Simulation summary

BiCrS2 (R-3m) by r²SCAN => nearest-neighbour bond length d(Cr–S) 2.40 Å, nearest-neighbour bond length d(Bi–S) 2.81 Å
intermetallic Y₂Zn (Pnma) by r²SCAN => nearest-neighbour bond length d(Y–Zn) 2.95 Å
Fe₅O(PO₄)₃ (P2₁/m) by r2SCAN+U => nearest-neighbour bond length d(P–O) 1.50 Å, nearest-neighbour bond length d(Fe–O) 1.90 Å
intermetallic YPt₉Sn₂ (P4/mmm) by r²SCAN => nearest-neighbour bond length d(Pt–Sn) 2.82 Å, distance between nearest platinum atoms 2.83 Å, nearest-neighbour bond length d(Y–Pt) 2.87 Å
Na₂NiMn₂O₆ (sodium nickel manganese oxide) (C2/m) by r2SCAN+U => nearest-neighbour bond length d(Mn–O) 1.91 Å, nearest-neighbour bond length d(Ni–O) 2.03 Å, nearest-neighbour bond length d(Na–O) 2.34 Å
Mo₄Fe₂Si₅ (molybdenum iron silicide) (Ibam) by r²SCAN => nearest-neighbour bond length d(Fe–Si) 2.38 Å, nearest-neighbour bond length d(Mo–Si) 2.41 Å, distance between nearest silicon atoms 2.42 Å
Sm2EuBeO5 (P21/c) by r²SCAN => nearest-neighbour bond length d(Be–O) 1.61 Å, nearest-neighbour bond length d(Sm–O) 2.33 Å, nearest-neighbour bond length d(Eu–O) 2.55 Å
intermetallic Mn₂Fe (Cmcm) by r²SCAN => nearest-neighbour bond length d(Mn–Fe) 2.57 Å, distance between nearest manganese atoms 2.65 Å